Calculated properties

Co$_2$HfNi$_2$Pt [Imm2], periodic 3/3 multilayer by GGA-PBEsol → magnetic moment 0.52 Bohr magnetons per atom
B$_4$NbW [R3m], periodic 1/1 multilayer by LDA (remark: doubtful: it includes the strain energy of another functional's geometry) → formation energy from the elements -0.54 eV per atom
SnSiO4 [I-4m2] by SevenNet-l3i5 (machine-learned potential) → highest Γ-point phonon frequency of the simulation cell 806.9 cm^-1
TiTaBi [P4/nmm] by GGA-PBEsol (remark: doubtful: the average over energy may be far from the value at the Fermi level itself, and can even change the other way) → N(E) within ~0.4 eV of E$_F$ 0.710 states/eV per atom
Ti3Zn [Pm-3m] by LDA → N(E) within ~0.4 eV of E$_F$ 1.218 states/eV per atom
AsIr$_2$LaSi [I4mm] by HSE06 → calculated energy gap 0.00 eV
AgCuS$_3$Zr [Cmcm] by PET-OMAD-S (machine-learned potential) → volume per atom 17.6 A^3/atom
RuSb [Pnma] by TM (remark: doubtful: it includes the strain energy of another functional's geometry) → formation energy from the elements -0.21 eV per atom
Cs2CAs2 [C2/m] by r2SCAN+D3(BJ) → formation energy from the elements -0.15 eV per atom
tetragonal potassium niobate by r²SCAN → calculated energy gap 1.98 eV
Au$_2$InSn [P$\bar{6}$m2], periodic 3/3 multilayer by GGA-PBEsol → N(E) within ~0.4 eV of E$_F$ 0.358 states/eV per atom, Voigt-Reuss-Hill Poisson ratio ν$_{VRH}$ 0.377, isotropic aggregate V$_P$ 3.232 km s⁻¹, shear sound speed (polycrystalline) 1.436 km s⁻¹, Debye temperature derived from elastic moduli 171.8 K
ordered Ta$_{0.5}$Nb$_{0.5}$S$_2$ [R3m], periodic 1/1 multilayer by HSE06+D3(BJ) → calculated energy gap 0.00 eV
CaIMgSb, nanosheet, bilayer, parallel stacking, I over Ca by HSEsol → calculated direct gap E$_g$,dir 2.732 eV
CV2 [P-3m1] by r²SCAN → a-axis length 2.880 Å, cell parameter along the c axis 4.503 Å, theoretical density 5.847 g/cm3, average nearest-neighbor distance 2.021 Å, mean separation ⟨d⟩ between vanadium and its 3 closest neighbors 2.021 Å [experimental value: a = 2.906, c = 4.597 Å (Mo2C type, pseudohexagonal), density = 5.75 g/cm³ (Mo2C type, x-ray)]
Fe$_6$IrRu [P$\bar{3}$m1], periodic 2/2 multilayer by SevenNet-0 (machine-learned potential) → volume per atom 12.0 A^3/atom
BiGa$_2$Sb [P$\bar{4}$m2], periodic 2/2 multilayer by r²SCAN → theoretical density 6.417 g/cm3, average nearest-neighbor distance 2.696 Å, a-axis length 4.420 Å, cell parameter along the c axis 12.46 Å, mean separation ⟨d⟩ between antimony and its 4 closest neighbors 2.677 Å, mean separation ⟨d⟩ between bismuth and its 4 closest neighbors 2.731 Å
ordered In$_{0.5}$Ga$_{0.5}$Se, nanosheet, parallel-stacked bilayer, Se on top of Se by LDA → bilayer E$_{bind}$ per unit area 0.071 J/m^2
S$_2$SnZn, nanosheet, parallel-stacked bilayer, S on top of S by rVV10 (remark: doubtful) → WF 3.40 eV
GeMo$_2$NbSiZr [P2$_1$], periodic 2/2 multilayer by PET-MAD-S 1.6 (machine-learned potential) → B$_0$ 166 GPa
GaNiSc [Imma] by SevenNet-l3i5 (machine-learned potential) → B$_0$ 118 GPa
ordered Cd$_{0.75}$Mg$_{0.25}$Se [R3m] by HSE06 → theoretical density 4.965 g/cm3, average nearest-neighbor distance 2.627 Å, a-axis length 4.313 Å, cell parameter along the c axis 42.20 Å, mean separation ⟨d⟩ between selenium and its 4 closest neighbors 2.640 Å
Co$_4$FePd$_3$ [I4/mmm] by PBEsol+SOC → N(E) within ~0.4 eV of E$_F$ 1.084 states/eV per atom, maximum atom-resolved spin moment 2.752 μ_B, maximum on-site orbital magnetic moment (absolute value) 0.097 μ_B
IrPbSn [P4/nmm], periodic 1/1 multilayer by HSE06 → N(E) within ~0.4 eV of E$_F$ 0.348 states/eV per atom
Co$_4$IrNi [C2] by PET-OMat-S (machine-learned potential) → formation energy from the elements 0.02 eV per atom